Formula; System; Functional; Remark; Internuclear distance r between the attacked yttrium and the leaving oxygen [Å]; Distance between the attacked Y and the attacking H of the molecule [Å]; H–H separation between the attacking and transferring atoms of the molecule [Å]; Internuclear distance r from the migrating H to the leaving-group O [Å]
Y2O3 in non-crystalline form; reaction Y-O + H2 → Y-H + H-O of one molecule with one Y-O bond, one representative 2.49 Å bond, the attacked yttrium having 5 O neighbours and the leaving O having 4 Y neighbours at 102°, 114° and 115° from the bond, in the reacted configuration; r²SCAN+rVV10; "a learned potential made the glass; other bonds change too; the molecule falls apart with no barrier"; 3.91; 2.45; 3.34; 0.98